Computed values

PET-OMAD-S (machine-learned potential) gives a neutral silver vacancy (V_Ag) (site 1 of 5) in Ag5In3 (P3m1) (32-atom cell, Ag-rich) a defect formation enthalpy ΔH_f of 0.68 eV.

DFT (r2SCAN) gives Ti5FeN6 (C2/m) (remark: not the ground state) a near-Fermi-level density of states (DOS, window half-width ≈ 0.4 eV) of 0.386 states/eV per atom, a spin polarization near the Fermi level of -11.38 % and a highest spin moment of any atom of 3.402 μB.

r²SCAN+D3(BJ) gives a cadmium dopant on a gallium site (Cd_Ga) (site 2 of 2) in GaInSe2 (Pmm2) (1 in 8) a substitutional energy of 0.95 eV.

DFT (r2SCAN) gives Ni3Ru2Si5 (Cmmm) a near-Fermi-level density of states (DOS, window half-width ≈ 0.4 eV) of 0.328 states/eV per atom.

DFT (LDA) gives an antimony dopant on a germanium site (Sb_Ge) in BrClGe (Pmn21) (1 in 8) (remark: doubtful: it includes the strain energy of another functional's geometry) a substitutional energy of 1.87 eV.

HSEsol predicts that the (001) surface plane of AuCrPd3 (C2/c) (9.0 Å film) (remark: not the ground state) has a computed band gap of 0.00 eV.

hybrid DFT (HSE06) gives Sb substituting for Pd in delta-Pd2Al3 (P-3m1) (1 in 12) a near-Fermi-level density of states (DOS, window half-width ≈ 0.4 eV) of 0.165 states/eV per atom.

r²SCAN+D3(BJ) gives a chlorine dopant on a sulfur site (Cl_S) in PdSSe (P3m1) (1 in 9) a substitutional energy of -0.26 eV.

r²SCAN+D3(BJ) predicts that Ce substituting for W in 2H-WSe2 (P63/mmc) (1 in 8) (remark: doubtful: the moment doesn't fit the electron count, so bands are partly filled on this k-mesh) has a computed gap between the highest occupied and lowest unoccupied levels of 0.000 eV.

hybrid DFT (HSE06) gives platinum(II) sulfide (P42/m) a computed maximum bandgap in the neighbourhood of the Fermi energy of 1.275 eV and a computed gap between the highest occupied and lowest unoccupied levels of 1.275 eV. When PtS (P42/mmc) is measured, the optical gap is 0.8 eV (300 K, direct).

DFT-PBEsol gives a slab cut parallel to the (110) plane of PdPtScZr (about 9 Å thick) a unit cell dimension a of 4.649 Å, a b of 6.574 Å, a mean NN distance of 2.704 Å and an out-of-plane distance between the outermost atoms of 7.289 Å.

DFT-PBEsol gives the (101) surface plane of GaInTe2 (I4/mcm) (5.2 Å film) a surface energy of 0.20 J/m².

hybrid DFT (HSE06) gives the (001) surface plane of GePtSb (P21/c) (8.8 Å film) (remark: doubtful: it includes the strain energy of another functional's geometry) a surface energy of 0.99 J/m².

r²SCAN+D3(BJ)-ATM predicts that an antimony dopant on a cadmium site (Sb_Cd) (site 3 of 3) in Cd4STe3 (Pmn21) (1 in 16) has a total magnetic moment per cell of 1 μB and a highest spin moment of any atom of 0.364 μB.

PBEsol+D3 gives a silicon dopant on a gallium site (Si_Ga) (next to 1 In and 3 Se) in Ga2In4Se5Te (P3m1) (1 in 6) (remark: doubtful: the moment doesn't fit the electron count, so bands are partly filled on this k-mesh) a total magnetic moment per cell of 0.502 μB and a highest spin moment of any atom of 0.045 μB.

DFT-PBEsol gives a neutral carbon-on-sulfur antisite defect (C_S) in C2Nb4SSn (P-6m2) (32-atom cell, from the pure elements) a defect formation enthalpy ΔH_f of 2.08 eV.

DFT (r2SCAN) predicts that the (10-10) surface plane of FePt5 (P-62m) (12.4 Å film) has a surface energy of 2.13 J/m².

DFT (LDA) predicts that Bi substituting for In in wurtzite InAs (P63mc) (1 in 18) (remark: doubtful) has a total magnetic moment per cell of 0.212 μB and a highest spin moment of any atom of 0.042 μB.

DFT-PBEsol predicts that the (100) surface plane of AlIn2NP2 (Imm2) (9.4 Å film) has a computed E_g^dir of 0.809 eV.

hybrid DFT (HSE06) predicts that the (10-10) surface plane of CuIn2Ni2 (P-3m1) (7.1 Å film) (remark: doubtful: it includes the strain energy of another functional's geometry) has a surface energy of 1.47 J/m².

N12-SX gives the (110) surface plane of CaIrY (F-43m) (16.6 Å film) (remark: doubtful: the gap is so narrow that the bands may be crossed or inverted) a computed band gap of 0.02 eV.

r²SCAN+SOC gives the (10-10) surface plane of Pt2Sc3Sn3 (P-62m) (6.4 Å film) a computed band gap of 0.00 eV.

SOGGA predicts that a neutral palladium-on-gold antisite defect (Pd_Au) in Au2CuPd5 (I4/mmm) (32-atom cell) has a near-Fermi-level density of states (DOS, window half-width ≈ 0.4 eV) of 1.213 states/eV per atom.

evGW0@PBEsol predicts that Se substituting for Te (8-fold site) in SrTe2 (Pnma) (12.5% Se) has a computed maximum bandgap in the neighbourhood of the Fermi energy of 0.825 eV and a computed gap between the highest occupied and lowest unoccupied levels of 0.825 eV.

hybrid DFT (HSE06) predicts that a niobium dopant on a tin site (Nb_Sn) in calcium stannate (R-3) (1 in 8) has a substitutional energy of -2.46 eV.

rev-vdW-DF2 predicts that the (100) surface plane of Mo3Nb2Ta (Cmm2) (9.6 Å film) (remark: doubtful: it includes the strain energy of another functional's geometry) has a surface energy of 3.36 J/m².

DFT-PBEsol predicts that the (101) surface plane of linzhiite (iron disilicide) (7.1 Å film) has a near-Fermi-level density of states (DOS, window half-width ≈ 0.2 eV) of 0.500 states/eV per atom.

MS0 predicts that the (10-10) surface plane of Mg2Pd3Sn (P-3m1) (11.7 Å film) has a work function φ of 3.70 eV.

DFT-PBEsol predicts that FeNb3Zr2 (R-3m) has a V/N of 18.0 Å^3/atom.

DFT-PBEsol gives the (100) surface of Nb4CrN5 (I4/m) (3.4 Å film) a near-Fermi-level density of states (DOS, window half-width ≈ 0.2 eV) of 0.566 states/eV per atom and a spin polarization near the Fermi level of -12.13 %.

mBEEF predicts that CuPdAu10 (C2/m) has a near-Fermi-level density of states (DOS, window half-width ≈ 0.4 eV) of 0.313 states/eV per atom.

DFT (r2SCAN) predicts that lutetium polonide (Fm-3m) has a near-Fermi-level density of states (DOS, window half-width ≈ 0.4 eV) of 0.679 states/eV per atom.